AgAuK2S4Zr (C222); r²SCAN (remark: doubtful: it includes the strain energy of another functional's geometry); enthalpy of mixing ΔH_mix from the C222 end members K2Ag2ZrS4 and K2Au2ZrS4 1.279 meV per atom